compound	system	functional	bond length H-C (the shortest at the defect, 90-site cell, one k-point) [Å]	mean distance from C to 3 C neighbours (for the defect's C, 90-site cell, one k-point) [Å]	net spin moment [μB]
3C-silicon carbide	antisite carbon on the silicon sublattice adjacent to hydrogen at an interstitial site, 3C polytype, charge +1, C3v symmetry	DFT (r2SCAN)	1.089	1.540	0